First-principles data

At the r2SCAN+rVV10 level, a surface Cu atom (bonded to 9 Cu, and to Mo of the adsorbate; 0.1 Å below the adsorbate-free surface's top heavy atom; one of 2 alike) beside the adsorbed product of the step MoO2Cl* → MoO2* + Cl* (earlier: MoO2Cl2 dissociates at its bond to Cl) on pristine copper (111) substrate (surface coverage 1.14 nm⁻²) (remark: the product may have lower forms) shows a minimum bond distance r$_{min}$(Cu–Cu) of 2.41 Å, an upper end of the Cu–Cu bond-length range of 2.66 Å and a substrate–adsorbate bond distance d(Cu–Mo) of 2.49 Å.